Relaxed structures from a DFT study of a vacancy of Sr next to interstitial H in SrTiO3 (I4/mcm)

They can include metastable forms, forms that only their symmetry keeps from distorting, and reference structures, such as a clean host or a free molecule. Many lattices were held, and may come from another functional. Learned potentials proposed many of the starting structures, and made any amorphous part.

A supercell with the defect (1 H, 42 O, 13 Sr and 14 Ti atoms, charge -1), relaxed in r2SCAN:
70
Lattice="2.7589 8.2767 3.9129 -8.2767 2.7589 3.9128 0.0001 -5.5178 7.8257" pbc="T T T"
Ti -0.045 -0.008 0.065
O -0.062 0.129 1.936
Sr -0.032 2.772 1.999
O -3.927 4.336 3.601
O 1.496 4.208 3.746
O -1.281 -1.436 3.896
O -4.22 1.534 3.9
O -1.218 4.02 3.942
Ti -0.082 5.492 3.941
O 1.344 6.991 3.896
Ti 0.025 -0.07 3.991
Ti -2.708 2.658 3.989
O -1.457 1.292 4.054
O -5.412 -0.072 5.827
O 0.143 -0.074 5.848
O -2.87 2.909 5.814
O -5.366 5.39 5.817
O 0.133 5.458 5.828
O -2.795 8.396 5.84
Sr -0.035 -2.771 5.883
Sr -5.536 2.738 5.921
Sr 0.026 2.77 5.917
Sr -2.771 5.505 5.9
Sr -0.01 8.24 5.882
Sr -2.786 -0.043 5.961
O -1.298 1.472 7.632
O -1.269 -4.063 7.67
O -1.381 -1.34 7.745
O -4.109 1.372 7.741
O -6.831 1.454 7.663
O -1.28 6.992 7.679
O 1.475 1.329 7.799
O -6.955 4.23 7.801
O -1.426 4.22 7.773
O -4.032 6.833 7.78
Ti -2.782 -2.764 7.934
O -4.211 -1.461 7.885
Ti -5.493 -0.031 7.933
Ti -0.123 0.021 7.924
Ti -2.817 2.715 7.929
O -4.189 4.08 7.923
O 1.331 4.079 7.908
Ti -5.553 5.518 7.871
Ti -0.042 5.499 7.879
Ti -2.79 8.262 7.885
O -4.203 9.581 7.915
O -5.565 5.621 9.746
O -0.062 5.604 9.741
O -2.614 -2.914 9.762
Sr -5.522 -2.779 9.806
O -5.662 0.134 9.758
O 0.022 0.111 9.762
Sr -5.513 2.76 9.834
O -2.658 2.784 9.761
Sr -0.035 2.758 9.834
Sr -2.769 5.51 9.82
Sr -5.53 8.261 9.822
H -3.438 -0.695 10.748
O -4.044 4.236 11.61
O -6.732 -1.465 11.719
O -1.267 4.09 11.72
O -4.184 6.993 11.71
Ti -5.616 0.055 11.793
O -4.239 1.528 11.776
Ti -2.797 2.703 11.779
Ti -5.529 5.492 11.8
O -6.961 1.304 11.865
O -1.405 1.34 11.87
Sr -5.533 2.793 13.735
O -5.398 5.465 13.672

A supercell with the defect (1 H, 42 O, 13 Sr and 14 Ti atoms, charge -1), relaxed in HSE06:
70
Lattice="2.7589 8.2767 3.9129 -8.2767 2.7589 3.9128 0.0001 -5.5178 7.8257" pbc="T T T"
Ti -0.051 -0.011 0.069
O -0.049 0.127 1.923
Sr -0.035 2.769 2.006
O -3.942 4.321 3.616
O 1.487 4.193 3.76
O -1.291 -1.414 3.88
O -4.195 1.517 3.901
O -1.23 4.045 3.93
O 1.367 6.984 3.898
Ti 0.024 -0.076 3.994
O -1.431 1.316 4.033
Ti -2.706 2.647 3.993
Ti -0.092 5.491 3.95
O -5.419 -0.07 5.816
O 0.131 -0.071 5.836
O -2.845 2.894 5.804
O -5.382 5.403 5.81
O 0.122 5.462 5.819
O -2.779 8.395 5.831
Sr -0.039 -2.776 5.889
Sr -5.54 2.734 5.926
Sr 0.018 2.769 5.926
Sr -2.777 5.498 5.913
Sr -0.017 8.232 5.887
Sr -2.789 -0.044 5.971
O -1.302 1.46 7.648
O -1.278 -4.074 7.672
O -6.845 1.445 7.663
O -4.119 1.39 7.735
O -1.294 6.973 7.679
O -1.365 -1.345 7.757
O 1.468 1.351 7.789
O -6.932 4.217 7.8
O -1.398 4.208 7.778
O -4.043 6.853 7.771
Ti -2.788 -2.769 7.943
O -4.198 -1.446 7.878
Ti -5.5 -0.04 7.941
Ti -0.132 0.017 7.936
Ti -2.825 2.712 7.935
O -4.167 4.096 7.898
O 1.354 4.098 7.896
Ti -5.561 5.517 7.877
Ti -0.047 5.499 7.888
Ti -2.795 8.255 7.891
O -4.179 9.599 7.9
O -5.652 0.136 9.75
O -5.547 5.616 9.737
O -0.047 5.614 9.732
O -2.625 -2.914 9.752
Sr -5.53 -2.787 9.815
O 0.04 0.108 9.756
Sr -5.517 2.759 9.84
O -2.675 2.791 9.752
Sr -0.045 2.754 9.844
Sr -2.774 5.505 9.831
Sr -5.535 8.258 9.828
H -3.449 -0.71 10.772
O -4.055 4.224 11.617
O -6.743 -1.443 11.71
O -1.272 4.109 11.705
O -4.164 6.986 11.715
Ti -5.626 0.055 11.799
O -4.22 1.521 11.781
Ti -2.809 2.702 11.788
Ti -5.54 5.487 11.807
O -6.943 1.319 11.85
O -1.384 1.359 11.855
Sr -5.539 2.788 13.746
O -5.405 5.464 13.662

A supercell with the defect (1 H, 42 O, 13 Sr and 14 Ti atoms, charge -1), relaxed in PBEsol:
70
Lattice="2.7589 8.2767 3.9129 -8.2767 2.7589 3.9128 0.0001 -5.5178 7.8257" pbc="T T T"
Ti -0.047 -0.005 0.072
O -0.076 0.155 1.935
Sr -0.033 2.776 2.009
O -3.933 4.329 3.579
O 1.496 4.206 3.715
O -1.279 -1.439 3.889
O -4.223 1.535 3.901
O -1.216 4.019 3.938
Ti -0.081 5.493 3.949
O 1.343 6.992 3.898
Ti 0.025 -0.071 3.996
Ti -2.712 2.656 3.997
O -1.457 1.288 4.078
O -5.392 -0.096 5.823
O 0.166 -0.096 5.847
O -2.881 2.93 5.814
O -5.35 5.367 5.816
O 0.157 5.439 5.825
O -2.807 8.423 5.838
Sr -0.036 -2.768 5.887
Sr -5.534 2.739 5.926
Sr 0.025 2.775 5.923
Sr -2.775 5.505 5.905
Sr -0.01 8.241 5.883
Sr -2.788 -0.044 5.975
O -1.271 -4.065 7.637
O -6.832 1.45 7.627
O -1.299 1.467 7.606
O -1.28 6.989 7.642
O -1.379 -1.342 7.741
O -4.111 1.372 7.729
O 1.479 1.324 7.788
O -6.957 4.23 7.802
O -1.428 4.22 7.768
O -4.029 6.828 7.768
Ti -2.783 -2.766 7.937
O -4.214 -1.465 7.9
Ti -5.498 -0.029 7.936
Ti -0.12 0.022 7.927
Ti -2.818 2.719 7.933
O -4.192 4.078 7.944
O 1.328 4.074 7.929
Ti -5.557 5.52 7.877
Ti -0.048 5.504 7.883
Ti -2.794 8.261 7.89
O -4.205 9.577 7.937
O -5.577 5.646 9.745
O -0.077 5.626 9.738
O -2.595 -2.93 9.761
Sr -5.524 -2.778 9.814
O 0.017 0.133 9.76
O -5.671 0.156 9.756
Sr -5.509 2.761 9.845
O -2.641 2.773 9.76
Sr -0.038 2.759 9.845
Sr -2.77 5.509 9.825
Sr -5.532 8.262 9.832
H -3.436 -0.695 10.721
O -4.042 4.237 11.58
O -6.732 -1.469 11.711
O -1.262 4.087 11.715
O -4.188 6.997 11.71
Ti -5.617 0.05 11.803
O -4.24 1.528 11.781
Ti -2.802 2.709 11.788
Ti -5.533 5.494 11.807
O -6.962 1.301 11.887
O -1.403 1.341 11.891
Sr -5.536 2.797 13.739
O -5.378 5.443 13.67

A supercell with the defect (1 H, 42 O, 13 Sr and 14 Ti atoms, charge -1), relaxed in RPBE:
70
Lattice="2.7589 8.2767 3.9129 -8.2767 2.7589 3.9128 0.0001 -5.5178 7.8257" pbc="T T T"
Ti -0.045 -0.005 0.067
O -0.078 0.153 1.939
Sr -0.031 2.774 1.998
O 1.513 4.226 3.716
O -1.264 -1.457 3.891
O -4.25 1.562 3.902
O -1.203 4 3.936
Ti -0.084 5.491 3.941
O 1.319 7.011 3.899
Ti 0.025 -0.069 3.993
Ti -2.715 2.665 3.992
O -1.484 1.27 4.086
O -5.393 -0.094 5.831
O -2.892 2.939 5.816
O -5.339 5.361 5.819
O 0.149 5.436 5.831
O -2.812 8.416 5.843
Sr -0.03 -2.766 5.877
O 0.16 -0.096 5.853
Sr -5.532 2.741 5.918
Sr 0.029 2.773 5.913
Sr -2.766 5.51 5.895
Sr -0.005 8.244 5.877
Sr -2.785 -0.041 5.96
O -1.248 -4.043 7.644
O -6.814 1.47 7.638
O -1.287 1.485 7.607
O -4.087 1.344 7.742
O -1.261 7.012 7.654
O -1.407 -1.321 7.757
O 1.49 1.306 7.799
O -1.45 4.237 7.78
O -6.981 4.251 7.804
O -4.01 6.807 7.778
Ti -2.781 -2.764 7.937
O -4.227 -1.478 7.918
Ti -5.493 -0.03 7.936
Ti -0.128 0.022 7.928
Ti -2.818 2.711 7.934
O 1.308 4.057 7.939
Ti -5.555 5.521 7.872
Ti -0.046 5.502 7.882
Ti -2.791 8.263 7.886
O -4.229 9.555 7.945
O -4.215 4.055 7.961
O -5.585 5.647 9.749
O -0.079 5.627 9.747
O -2.597 -2.932 9.765
Sr -5.517 -2.774 9.801
O -0.007 0.133 9.766
O -5.672 0.157 9.761
O -2.639 2.745 9.765
Sr -5.511 2.759 9.835
Sr -0.031 2.76 9.83
Sr -2.765 5.512 9.811
Sr -5.529 8.263 9.821
H -3.403 -0.661 10.701
O -3.896 -1.15 11.381
O -4.027 4.251 11.579
O -6.704 -1.494 11.716
O -1.248 4.066 11.716
O -4.205 7.011 11.714
Ti -5.611 0.048 11.796
O -4.258 1.542 11.778
Ti -2.798 2.703 11.779
Ti -5.529 5.491 11.802
O -6.981 1.28 11.895
O -1.431 1.314 11.891
Sr -5.529 2.798 13.728
O -5.377 5.443 13.675
